Computed values

When the (100) surface of RuCo2CuAl4 intermetallic (I4/mmm) (film 7.9 angstroms in thickness) is calculated with DFT-PBEsol, the near-Fermi-level density of states (DOS, window half-width ≈ 0.2 eV) is 0.560 states/eV per atom, the degree of spin polarisation around EF is -7.66 % and the maximum local spin moment is 0.688 μB.
When Ge substituting for V in YVO4 (I41/amd) (1 in 6) is calculated with OFR2 (remark: doubtful: it includes the strain energy of another functional's geometry), the substitutional energy is 5.40 eV.
We ran DFT-PBEsol on Hf5NbRu6 intermetallic (Immm) and found that its near-Fermi-level density of states (DOS, window half-width ≈ 0.4 eV) is 0.545 states/eV per atom.
When a neutral Mg antisite on the In site in magnesium indium gallium oxide (Mg2In3GaO8) (R-3m) (56-atom supercell, elemental reference states) is calculated with DFT (LDA) (remark: doubtful: it includes the strain energy of another functional's geometry), the formation energy E_f is -0.15 eV.
When the (001) surface of YPo (Fm-3m) (film 9.4 angstroms in thickness) is calculated with DFT-r2SCAN, the surface formation energy is 0.32 J m⁻².
We ran AM05 on B substituting for Si in TiSiC2 (P3m1) (1 in 9) (remark: doubtful: it includes the strain energy of another functional's geometry) and found that its substitutional energy is 3.02 eV.
We ran DFT-r2SCAN on a Pd-on-Rh substitution in CaMg8Rh4 intermetallic (I4/mmm) (Pd doping level: 25%) (remark: doubtful: the average over energy may be far from the value at the Fermi level itself, and can even change the other way) and found that its near-Fermi-level density of states (DOS, window half-width ≈ 0.4 eV) is 0.428 states/eV per atom.
We ran GAM on a neutral vacancy on the Au sublattice (next to 10 Au and 2 Pt) in PtAu7 intermetallic (Fm-3m) (in the gold-rich limit, using a cell of 32 atoms) (remark: doubtful: it includes the strain energy of another functional's geometry) and found that its formation energy E_f is 0.48 eV.